At the the RPA on formation and cohesion (on r2SCAN's orbitals) level, orthorhombic K₂NaGaP₂ in #72 shows a RPA energy of formation ΔEf of -0.59 eV atom⁻¹.
According to r2SCAN+U, Mo9O26 in P2/c has a bulk modulus B0 of 99 GPa.
According to r2SCAN+rVV10, monoclinic Rb₂HgSnS₄ in #5 has a formation energy of -0.90 eV atom⁻¹.
At the r²SCAN level, cubic Co₃PdN in #221 shows a formation energy of -0.02 eV atom⁻¹.
At the DFT (r2SCAN) level, trigonal Mg₂VO₃ in #164 (start: r²SCAN) shows a r2SCAN mean-field band gap underlying one-shot GW of 1.94 eV.
According to r²SCAN, orthorhombic Mn₅RhAs₃ in #38 has a magnetization M of 0.58 μ_B/atom.
At the the relaxation of a second structure type (r2SCAN+rVV10) level, hexagonal RbZnBi in #194 shows an Eg^DFT (half-Heusler) of 0.00 eV.
At the r²SCAN level, antiperovskite Li3OBr in Pm-3m shows a bulk modulus B0 of 53 GPa.